First-principles data

splitting of cyclo[CH(SiI₂)CHCHCHCH] into cyclo[CH(SiI)CHCHCHCH] and atomic iodine on silicon-terminated tetragonal MoSi₂(112) (all species adsorbed) / r²SCAN+rVV10//rev-vdW-DF2 (remark: the same calculation in rev-vdW-DF2 missed its lab check; the surface itself rearranges) / forward activation barrier from the adsorbed reactant: 0.51 eV
hydrogenated amorphous silicon carbide (SiC:H) with 42% H (modelled as Si40C44H60), one triplet O2 molecule, at one cell's lowest site, centred 2.24 Å from the nearest atom of the undisturbed glass, closest contact O to H 2.42 Å / rev-vdW-DF2 on r²SCAN+rVV10 geometries (remark: not checked against measurements; the glass is a bond-switching model; the search can miss sites where the gas takes an electron or reacts) / E(host + dissolved gas) − E(host) − E(free gas): -0.08 eV
amorphous oxide with a metal composition of In:Ga:Zn = 5:1:3, O atom (bonded to 2 In and 1 Zn; 3.15 Å from the defect) at an O vacancy holding one H (charge +1; as H on metal; the missing O was bonded to 1 Ga and 2 Zn; nearest metals Ga at 1.8 Å, Zn at 2.0 Å, Zn at 2.3 Å, Zn at 2.9 Å and Zn at 3.2 Å) / HSE06 on r²SCAN geometries (remark: such values missed their lab check; a learned potential made the glass) / ¹⁷O quadrupolar coupling constant C_Q: 5.88 MHz
wurtzite gallium nitride [P6₃mc, #186], Mn(Ga) center, charge +2, spin 1, about C3v symmetry, nucleus: Ga with 4 N at 1.94 to 1.97 Å, 6.08 Å from the atom with the most spin, mean of 6 alike / HSE / ⁶⁹Ga nuclear quadrupole coupling eQV_zz/h: 6.79 MHz / EFG asymmetry parameter η: 0.10 / Voronoi spin population of the atom: 0.000 electrons
gas-phase reaction Si(CH3)3(N(CH3)2) + cyclo[OSiH2OSiH2OSiH2OSiH2] → Si(CH3)3(OSiH2OSiH2OSiH2OSiH2N(CH3)2), second reactant: a molecular model of a siloxane ring of four Si; surface modeled: silica / transition-state theory with Eckart tunneling on PW6B95-D3(BJ)//ωB97X-D3(BJ) (remark: not checked against measurements) / base-10 logarithm of the limiting high-pressure rate constant k_∞ in cm³ molecule⁻¹ s⁻¹ at 100 °C: -30.7 / base-10 logarithm of the limiting high-pressure rate constant k_∞ in cm³ molecule⁻¹ s⁻¹ at 200 °C: -27.9 / base-10 logarithm of the limiting high-pressure rate constant k_∞ in cm³ molecule⁻¹ s⁻¹ at 300 °C: -26.1 / base-10 logarithm of the limiting high-pressure rate constant k_∞ in cm³ molecule⁻¹ s⁻¹ at 400 °C: -24.8
regular network Si-O bond near the interface of a-InGaZnO₄ with an a-SiO₂ overlayer, 0.1 Å into the amorphous InGaZnO4 from interface 2, total charge 0, reaction: Si-O + H2 → Si-H + H-O / r²SCAN (remark: one path at one site in one model; an end point may not be fully relaxed; the path dips below its start; not checked against measurements) / initial-state energy relative to the isolated neutral site and gas-phase H₂: 0.26 eV
TiN(111), with a full layer of NH in the places of the next N, (dimethylamino)trimethylsilane adsorbed, 0.93 nm² cell / transition-state theory on rev-vdW-DF2//r²SCAN+rVV10 (remark: not checked against measurements) / activation energy for molecular desorption from the Arrhenius equation at 250 °C: 0.47 eV / log10 of the molecular desorption rate constant in s⁻¹ at 150 °C: 11.9 / log10 of the molecular desorption rate constant in s⁻¹ at 250 °C: 13.0
fluorinated α-Al₂O₃ (0001) surface with an F coverage of 10.2 nm⁻², reaction AlH2* + F* → Al vacancy + AlH2F(g) at a top Al atom (originally bonded to 3 F and 3 O), reconstructed surface, 1.37 nm² cell / RPBE//r²SCAN+rVV10 (remark: not checked against measurements; a state may be metastable; the starting site has a lower form; the surface has many rebuilt forms, and lower ones may exist) / E_des(etch product): 2.31 eV